Calculated properties

tetragonal WZrK2O6 (space group P4/mmm, tetragonal) was studied in DFT (PBE), where its density of states N(E) averaged over approximately EF ± 0.2 eV equals 0.095 states/eV per atom.
Within DFT-LDA, tetragonal NbTiN2 (space group I4_1/amd, tetragonal) is found to have a density of states N(E) averaged over approximately EF ± 0.2 eV of 0.457 states/eV per atom.
Within DFT (PBE), trigonal MoVC (space group P3m1, trigonal) is found to have a density of states N(E) averaged over approximately EF ± 0.2 eV of 0.492 states/eV per atom and a ⟨vF⟩ of 4.552 10⁵ m/s.
Within WC, orthorhombic NbScLu2 (space group Pmm2, orthorhombic) is found to have a density of states N(E) averaged over approximately EF ± 0.2 eV of 1.151 states/eV per atom and a ⟨vF⟩ of 2.363 10⁵ m/s.
Within PBE+D3(BJ), trigonal ReMo2S6 (space group P3m1, trigonal) is found to have a density of states N(E) averaged over approximately EF ± 0.2 eV of 0.385 states/eV per atom, a spin polarisation of the electronic states near the Fermi level of 19.44 % and a maximum site-projected spin moment of 0.403 μ_B.
Within rev-vdW-DF2, cubic SnNi4Nb (space group F-43m, cubic) is found to have a density of states N(E) averaged over approximately EF ± 0.2 eV of 0.847 states/eV per atom, a spin polarisation of the electronic states near the Fermi level of -22.40 % and a maximum site-projected spin moment of 0.195 μ_B.
Within r2SCAN meta-GGA, PtNiCu2Al4 (space group Pmm2) (+2.25% shear strain between [001] and [010]) is found to have a density of states N(E) averaged over approximately EF ± 0.2 eV of 0.235 states/eV per atom.
Cu3AsSe4 (space group I-42m) was studied in DFT (PBE), where its density of states N(E) averaged over approximately EF ± 0.2 eV equals 0.387 states/eV per atom.